DFT results

## Fm-3m Al(111) on P6/mmm AlB2(0001)
r2SCAN+rVV10 results
separation work: 2.58 J/m^2
shortest film–substrate distance: 2.18 Å
V_CPD: -1.84 eV